Computed values

Crystal, Symmetry, System, Functional, Surface energy [J/m²]
rock-salt LaS, Fm-3m, "(110) surface, ending in LaS over LaS", r²SCAN+rVV10, 1.30
Rb2TeSe2, Cmc21, "(010) face, top layer Te, then 2 Se", r²SCAN+rVV10, 0.38
alpha-CsHF2, I4/mcm, "(112) face, top layer F, then Cs2H2F2", r2SCAN, 0.17
Au2SnF8, P-1, "(1-11) face, top layer F, then F and AuF", r²SCAN+rVV10, 0.56